NiAs2O6 in P-31m
functional: r2SCAN+DMFT at 600 K with no U on the anions
DMFT absorption onset (α = 5 μm⁻¹) in the insulating state: 4.1 eV
α<sub>sol</sub> (200 nm insulator film, DMFT): 1 %
DMFT absorption coefficient at 633 nm: 0.0 per μm
DMFT reflectance at 633 nm: 12 %
energy gap of the paramagnetic phase in the DMFT optical-response calculation: 3.0 eV